First-principles data

- InSnCl5 in P21: HSEsol computed smallest direct gap 3.46 eV, bandgap calculated with spin–orbit coupling (SOC) 3.26 eV, theoretical density 3.16 g cm⁻³, energy relative to competing phases 82 meV atom⁻¹
- MgCdPo2 in R3m: hybrid DFT (HSE06) computed smallest direct gap 0.88 eV
- AlSeBr in Pca21: HSE06+D3 computed smallest direct gap 4.60 eV, theoretical density 3.77 g cm⁻³, energy relative to competing phases 12 meV atom⁻¹; vs expt.: AlSeBr (monoclinic, P21/m): density = 2.98 g/cm³
- MgS in Pm-3n: DFT (r2SCAN) computed smallest direct gap 3.57 eV
- SnLiN in P63mc: hybrid DFT (HSE06) computed smallest direct gap 2.35 eV
- ST12 Si: hybrid DFT (HSE06) computed smallest direct gap 1.97 eV; vs expt.: Si (phase not stated): smallest direct gap = 3.4 eV (4.2 K, at Γ point)
- HgBaOSe in P63mc: hybrid DFT (HSE06) computed smallest direct gap 1.47 eV
- Mg2CaP2 in P-3m1: hybrid DFT (HSE06) computed smallest direct gap 3.19 eV, theoretical density 2.32 g cm⁻³
- CdHgSrF6 in P-62c: hybrid DFT (HSE06) computed smallest direct gap 4.42 eV
- LaBiO2Cl2 in Imma: r2SCANh computed smallest direct gap 5.36 eV, theoretical density 6.47 g cm⁻³, energy relative to competing phases -20 meV atom⁻¹
- Sn2MgBaS6 in P1: hybrid DFT (HSE06) computed smallest direct gap 3.04 eV
- half-Heusler IrZrAs: hybrid DFT (HSE06) computed smallest direct gap 1.06 eV
- HgTl2GeS4 in I-42m: HSE06+D3 computed smallest direct gap 1.45 eV, bandgap calculated with spin–orbit coupling (SOC) 1.22 eV, theoretical density 7.06 g cm⁻³, energy relative to competing phases 11 meV atom⁻¹
- ThAu2SrO4 in C2/m: hybrid DFT (HSE06) computed smallest direct gap 4.04 eV, theoretical density 8.41 g cm⁻³, energy relative to competing phases 78 meV atom⁻¹
- Na5KO3 in R-3m: hybrid DFT (HSE06) computed smallest direct gap 2.61 eV
- AuCsSe in Cmcm: HSEsol computed smallest direct gap 2.74 eV, theoretical density 6.37 g cm⁻³, energy relative to competing phases -24 meV atom⁻¹